Computed values

We ran HSE06 at r2SCAN's lattice on a pair made of interstitial H and an O vacancy in zircon-type ZrSiO₄ (C1 geometry, q = -2) and found that its shortest H–Zr bond length at the defect (96-site supercell, single k-point) is 1.865 Å.